Calculated properties

| formula | symmetry | system | functional | remark | result |
|---|---|---|---|---|---|
| ferroelectric orthorhombic HfO2 | - | point defect N_O, charge 0, spin 1/2, on the O site with 3 Hf at a mean 2.10 Å, about C1 symmetry, nucleus: Hf with 6 O at 2.04 to 2.27 Å and 1 N at 2.18 Å, 2.18 Å from the atom with the most spin | PBEsol on HSE06 geometries | the electron may be partly the host's own | N↑ − N↓ in the atom's Voronoi cell -0.004 electrons |
| 4H-SiC | - | point defect Co_Si, 4H polytype, charge -2, spin 3/2, on the hexagonal site of Si, about C3v symmetry, nucleus: Si with 4 C at 1.82 to 1.91 Å, 3.07 Å from the atom with the most spin, mean of 3 alike | DFT-HSE06 | - | N↑ − N↓ in the atom's Voronoi cell 0.011 electrons; l = 0 projected spin population in the atom's PAW sphere 0.001 electrons; integrated p spin density inside the atomic PAW sphere 0.003 electrons; d-projected spin magnetization within the atom's PAW sphere 0.002 electrons |
| quartz (SiO2) | No. 154 | point defect Au_Si, charge +1, spin 1, about C1 symmetry, nucleus: Au with 4 O at 1.87 to 1.89 Å, part of the defect and with the most spin | DFT-HSE06 | - | N↑ − N↓ in the atom's Voronoi cell 0.393 electrons; l = 0 projected spin population in the atom's PAW sphere -0.012 electrons; integrated p spin density inside the atomic PAW sphere 0.021 electrons; d-projected spin magnetization within the atom's PAW sphere 0.374 electrons |
| diamond cubic Si | No. 227 | In_Si-B_Si pair, charge -1, spin 1/2, about C3v symmetry, nucleus: Si with 4 Si at 2.36 to 2.39 Å, 3.54 Å from the atom with the most spin, mean of 3 alike | DFT-HSE06 | - | N↑ − N↓ in the atom's Voronoi cell 0.048 electrons; l = 0 projected spin population in the atom's PAW sphere 0.004 electrons; integrated p spin density inside the atomic PAW sphere 0.020 electrons; d-projected spin magnetization within the atom's PAW sphere 0.001 electrons |